Simulation summary

## delafossite AgRhO₂ (R3̄m), C incorporated on the O sublattice
DD-RSH-CAM results
remark: further charges may be stable
charge-state transition level (0/−) referenced to the VBM: 1.39 eV
charge-state transition level (0/−) under the CBM: 1.03 eV
charge-state transition level (−/2−) referenced to the VBM: 1.98 eV
charge-state transition level (−/2−) under the CBM: 0.44 eV

## alpha-tin(II) oxide (P4/nmm), complex formed by F incorporated on the O sublattice and the H interstitial
r²SCAN results
charge-state transition level (2+/0) referenced to the VBM: 0.00 eV